First-principles data

DFT-PBEsol gives RuFe3Si4 (space group R3, No. 146) (remark: doubtful: the gap is so narrow that the bands may be crossed or inverted) a calculated E_gap of 0.10 eV. DFT-r2SCAN predicts that alpha-quartz SiO2 (+1.2% biaxial strain parallel to (0001)) has a calculated E_gap of 6.51 eV. In the lab, unstrained SiO2 (quartz, P3121) shows a band gap of 9.0 eV (approximate).